PuOBr (P4/nmm), (100) surface, 10.1 Å film
functional: PBEsol+U
remark: doubtful: the run may have ended in a false, metastable or unconverged electronic or spin state
ionization potential (IP): 3.5 eV

CaGa4 (C2/m), (010) surface, 9.1 Å film
functional: HSE06
work function: 4.0 eV

Sc5AsTe5 (C2/m, No. 12)
functional: HSE06
D(E) averaged from about 0.4 eV below to about 0.4 eV above EF: 0.334 states/eV per atom

Ga8Te3S5 (P1, No. 1), substitutional selenium on the sulfur site (site 4 of 5), substituted fraction x = 1/10
functional: vdW-DF
computed width of the largest electronic gap close to EF: 0.496 eV
computed E_LUMO − E_HOMO: 0.496 eV

Sr5Ga2Al3Sn (P-6m2, No. 187), neutral antisite aluminum on the gallium sublattice, relative to the pure elements, supercell of 33 atoms
functional: PET-MAD-S 1.6 (machine-learned potential)
energy of formation: 0.6 eV

In8Se7S (P3m1, No. 156), neutral fluorine in an interstitial position, 48-atom supercell
functional: r2SCAN+D4
remark: doubtful: the moment doesn't fit the electron count, so bands are partly filled on this k-mesh
M_tot per cell: 0.556 μB
maximum site-projected spin moment: 0.046 μB

LaCuZnGa2 (I-4m2, No. 119)
functional: PET-MAD-S 1.6 (machine-learned potential)
incompressibility: 80 GPa

Y9ZrIn6 (P-1), close pair
functional: PBEsol
D(E) averaged from about 0.4 eV below to about 0.4 eV above EF: 0.943 states/eV per atom
pair association energy (negative favors association): -0.268 eV

half-Heusler MgPtSn, neutral magnesium vacancy defect, 24-atom supercell
functional: MS2
D(E) averaged from about 0.4 eV below to about 0.4 eV above EF: 0.458 states/eV per atom

FeIr2Rh (I4/mmm, No. 139)
functional: PET-OMat-S (machine-learned potential)
formation energy from the elements: 0.0 eV/atom

Al6AsSb5 (Pmm2, No. 25), neutral antimony vacancy defect (site 2 of 3), 48-atom supercell
functional: PBEsol
computed E_LUMO − E_HOMO: 0.000 eV

LaY2Fe9 (R-3m, No. 166), neutral antisite iron on the yttrium sublattice, 36-atom supercell
functional: PBEsol
average outward displacement of the defect's nearest neighbors: -0.072 Å
maximum displacement of a host atom from its unrelaxed position: 0.092 Å